Simulation summary

| crystal | space group | method | highest phonon frequency [cm-1] | mean phonon frequency [cm-1] | Debye temperature of the mean phonon frequency [K] | widest phonon gap [cm-1] | zero point energy [meV/atom] | isochoric specific heat at 298 K [J/(g K)] |
|---|---|---|---|---|---|---|---|---|
| InO₆OsSr₂ | #14 | r2SCAN | 777 | 306 | 586 | 72 | 56.8 | 0.352 |